Compound & Case & Method & Remark & Result \\
\hline
amorphous HfO₂ surface bearing 6.7 OH groups per nm² & reaction O-[C3H9Si]* + Hf(OtBu)4 → O-Hf(OtBu)3* + [C3H9Si]OtBu (Hf(OtBu)4 = tetrakis(tert-butoxo)hafnium) at a full inhibitor layer of (dimethylamino)trimethylsilane (bound by SiMe3(NMe2) + H* → SiC3H9* + C2H7N; 2.5 per nm²), surface cell area 1.19 nm², p = 10 Pa & transition-state theory on optB88-vdW//r2SCAN+rVV10 & not checked against measurements; crowded by its periodic images; one patch of a glass that a learned potential made; with estimated vibrations & log10(r_net / s⁻¹) per site at 150 °C, competing reactions neglected -16.5; log10(r_net / s⁻¹) per site at 250 °C, competing reactions neglected -14.9; log10(r_net / s⁻¹) per site at 350 °C, competing reactions neglected -13.8 \\
amorphous Si₃N₄ with surface densities of 4.3 NH₂ and 4.3 NH per nm² & reaction N-H* + HfI4 → N-HfI3* + HI at a full inhibitor layer of acetylacetone (enol) (bound by Hacac + NH2* → C5H7O2* + NH3; 3.4 per nm²), less one molecule per cell,, surface cell area 1.16 nm², p = 10 Pa & transition-state theory on r2SCAN+rVV10 & not checked against measurements; from a constrained structure, not a true saddle; its edge-sharing tetrahedra may be unusually reactive; one patch of a glass that a learned potential made; the slab has a lower form; with estimated vibrations & log10(r_net / s⁻¹) per site at 150 °C, competing reactions neglected -25.2; log10(r_net / s⁻¹) per site at 250 °C, competing reactions neglected -18.2; log10(r_net / s⁻¹) per site at 350 °C, competing reactions neglected -14.6 \\
bare (100) face of TiN & reaction H2 → H* + H* (with one H going to the surface's N), surface cell area 1.16 nm², p = 10 Pa & transition-state theory on rev-vdW-DF2//r2SCAN+rVV10 & r2SCAN+rVV10 missed its lab check on barriers; the product can fall back, so it assumes a further step that takes 1 s; with estimated vibrations & log10(r_net / s⁻¹) per site at 150 °C, competing reactions neglected -19.0; log10(r_net / s⁻¹) per site at 250 °C, competing reactions neglected -17.3; log10(r_net / s⁻¹) per site at 350 °C, competing reactions neglected -16.2; log10(r_net / s⁻¹) per site at 450 °C, competing reactions neglected -15.4 \\
hydroxylated m-ZrO₂(1̄11) with 4.5 × 10¹⁴ bridging OH/cm² & reaction O-H* + Hf(NMe2)4 → O-Hf(NMe2)3* + HNMe2 (Hf(NMe2)4 = tetrakis(dimethylamido)hafnium) at a full inhibitor layer of aniline (bound by aniline + OH* → C6H6N* + H2O; 2.3 per nm²), surface cell area 1.33 nm², p = 10 Pa & transition-state theory on r2SCAN+rVV10 & not checked against measurements; from a constrained structure, not a true saddle; the top may be a constrained point on the way into the layer; with estimated vibrations & log10(r_net / s⁻¹) per site at 150 °C, competing reactions neglected 2.7; log10(r_net / s⁻¹) per site at 250 °C, competing reactions neglected 1.5; log10(r_net / s⁻¹) per site at 350 °C, competing reactions neglected 0.8 \\
dried amorphous SiO2, with strained, exposed Si and 1.4 free OH per nm² & reaction [C6H6N]* + Ru(tmm)(CO)3 → [C6H6N]Ru(tmm)(CO)2* + CO (Ru(tmm)(CO)3 = tricarbonyl(trimethylenemethane)ruthenium) at a full inhibitor layer of aniline (bound by aniline → C6H6N* + H*; 1.4 per nm²), less one molecule per cell,, 1.45 nm² cell, gas at 10 Pa & transition-state theory on rev-vdW-DF2//r2SCAN+rVV10 & not checked against measurements; an unconfirmed saddle; one patch of a glass that a learned potential made; the separated products may be too high; the slab has a lower form; with estimated vibrations & log10(r_net / s⁻¹) per site at 150 °C, competing reactions neglected -19.5; log10(r_net / s⁻¹) per site at 250 °C, competing reactions neglected -16.0; log10(r_net / s⁻¹) per site at 350 °C, competing reactions neglected -13.6 \\
amorphous Al₂O₃ surface bearing 7.2 OH groups per nm² & reaction Mo(cht)(CO)3 → Mo(cht)(CO)2* + CO (Mo(cht)(CO)3 = tricarbonyl(cycloheptatriene)molybdenum) at a full inhibitor layer of aniline (bound by aniline + OH* → C6H6N* + H2O; 4.5 per nm²), less one molecule per cell,, surface cell area 1.11 nm², p = 10 Pa & transition-state theory on r2SCAN+rVV10 & not checked against measurements; from a constrained structure, not a true saddle; one patch of a glass that a learned potential made; the final products' energy is unknown; the slab has a lower form; with estimated vibrations & log10(r_net / s⁻¹) per site at 150 °C, competing reactions neglected -50.1; log10(r_net / s⁻¹) per site at 250 °C, competing reactions neglected -40.9; log10(r_net / s⁻¹) per site at 350 °C, competing reactions neglected -34.7 \\
clean Ru(0001) & reaction Ru(dmbd)(CO)3 → Ru(dmbd)(CO)2* + CO* (Ru(dmbd)(CO)3 = tricarbonyl(2,3-dimethylbutadiene)ruthenium) at a full inhibitor layer of butylphosphonic acid (bound by BuPO3H2 → PC4H10O3* + ½ H2; 5.7 per nm²), surface cell area 1.57 nm², p = 10 Pa & transition-state theory on rev-vdW-DF2//r2SCAN+rVV10 & not checked against measurements; a surface atom is drawn up, over an unknown barrier; from a constrained structure, not a true saddle; includes a rearrangement of the surface; other bonds change too; the final products' energy is unknown; the reference layer relaxed to a lower form; the top may be a constrained point on the way into the layer; with estimated vibrations & log10(r_net / s⁻¹) per site at 150 °C, competing reactions neglected -68.6; log10(r_net / s⁻¹) per site at 250 °C, competing reactions neglected -56.0; log10(r_net / s⁻¹) per site at 350 °C, competing reactions neglected -47.5 \\
clean W(110) & reaction C4H10N* → C4H9* + HN* at a full inhibitor layer of butylamine (bound by BuNH2 → C4H10N* + ½ H2; 6.1 per nm²), 1.48 nm² surface unit cell & transition-state theory on optB88-vdW//r2SCAN+rVV10 & r2SCAN+rVV10 missed its lab check on layers' densities and losses; the loss may only thin the layer; the product can fall back, so it assumes a further step that takes 1 s; the products may lie far above their lowest places; with estimated vibrations & log10(r_net / s⁻¹) per site at 150 °C, competing reactions neglected -2.1; log10(r_net / s⁻¹) per site at 250 °C, competing reactions neglected 0.9; log10(r_net / s⁻¹) per site at 350 °C, competing reactions neglected 2.7; log10(r_net / s⁻¹) per site at 450 °C, competing reactions neglected 2.7 \\
clean Mo(110) & reaction Mo(NtBu)2(NMe2)2 → Mo(NtBu)(NMe2)2* + NtBu* (Mo(NtBu)2(NMe2)2 = bis(tert-butylimido)bis(dimethylamido)molybdenum) at a full inhibitor layer of acetic acid (bound by AcOH → C2H3O* + O* + ½ H2; 3.9 per nm²), surface cell area 1.54 nm², p = 10 Pa & transition-state theory on r2SCAN+rVV10 & not checked against measurements; an unconfirmed saddle; the inhibitors move aside, over an unknown barrier; the product can fall back, so it assumes a further step that takes 1 s; with estimated vibrations & log10(r_net / s⁻¹) per site at 150 °C, competing reactions neglected -11.5; log10(r_net / s⁻¹) per site at 250 °C, competing reactions neglected -10.6; log10(r_net / s⁻¹) per site at 350 °C, competing reactions neglected -11.4 \\
model native oxide of W: a-WO₃, 4.1 OH nm⁻² & reaction Ru(dmbd)(CO)3 → C9H9O3Ru* + H* (by C-H scission; Ru(dmbd)(CO)3 = tricarbonyl(2,3-dimethylbutadiene)ruthenium), surface cell area 1.46 nm², p = 10 Pa & transition-state theory on r2SCAN+rVV10 & this method missed its lab check on sticking probabilities; one patch of a glass that a learned potential made; the product can fall back, so it assumes a further step that takes 1 s; with estimated vibrations & log10(r_net / s⁻¹) per site at 150 °C, competing reactions neglected -24.5; log10(r_net / s⁻¹) per site at 250 °C, competing reactions neglected -22.8; log10(r_net / s⁻¹) per site at 350 °C, competing reactions neglected -21.5; log10(r_net / s⁻¹) per site at 450 °C, competing reactions neglected -20.6 \\
a-MoO₃ with 4.1 OH/nm² (Mo native oxide model) & reaction O-H* + hexyne → O-(hexyne·H)* (hexyne = 3-hexyne), surface cell area 1.46 nm², p = 10 Pa & transition-state theory on r2SCAN+rVV10 & this method missed its lab check on sticking probabilities; a structure isn't fully relaxed; one patch of a glass that a learned potential made; the product can fall back, so it assumes a further step that takes 1 s & log10(r_net / s⁻¹) per site at 150 °C, competing reactions neglected -3.4; log10(r_net / s⁻¹) per site at 250 °C, competing reactions neglected -2.9; log10(r_net / s⁻¹) per site at 350 °C, competing reactions neglected -2.6; log10(r_net / s⁻¹) per site at 450 °C, competing reactions neglected -3.0 \\
amorphous TiO₂ surface bearing 4.1 OH groups per nm² & reaction O-H* + MoCl5 → O-MoCl4* + HCl, surface cell area 1.46 nm², p = 10 Pa & transition-state theory on rev-vdW-DF2//r2SCAN+rVV10 & this method missed its lab check on sticking probabilities; includes a surface proton's move; one patch of a glass that a learned potential made; with estimated vibrations & log10(r_net / s⁻¹) per site at 150 °C, competing reactions neglected 4.2; log10(r_net / s⁻¹) per site at 250 °C, competing reactions neglected 3.9; log10(r_net / s⁻¹) per site at 350 °C, competing reactions neglected 3.2; log10(r_net / s⁻¹) per site at 450 °C, competing reactions neglected 2.6 \\